Calculations on Fe2Co3PdNi2 [Cmmm] with HSE06 hybrid DFT yield a density of states within about 0.2 eV of the Fermi level of 0.303 states/eV per atom, a spin polarisation near the Fermi level of -31.91 % and a largest spin moment on one atom of 3.326 μB.